DFT results

amorphous InGaZnO$_4$, Zn atom (bonded to 4 O at 1.91 to 2.03 Å), defect-free, quenched sample 3 by HSE06 on r²SCAN geometries (remark: such values missed their lab check; a learned potential made the glass) -> C_Q (e²qQ/h) of ⁶⁷Zn 17.4 MHz